r2SCAN gives 6H-CaAlSi [P63/mmc, #194] a real part of the dielectric function at 633 nm of 5.0 and an Im(ε) at 633 nm of 9.6. r2SCAN predicts that the calcium silver tin selenide CaAg2SnSe4 [Imma, #74] has a real part of the dielectric function at 633 nm of 10 and an Im(ε) at 633 nm of 5.5. r2SCAN predicts that Sr3Pd2P3 [Cmcm] has a real part of the dielectric function at 633 nm of 7.4 and an Im(ε) at 633 nm of 8.5. r2SCAN predicts that V4CuAlC2 [P-6m2] has a real part of the dielectric function at 633 nm of -0.54 and an Im(ε) at 633 nm of 17.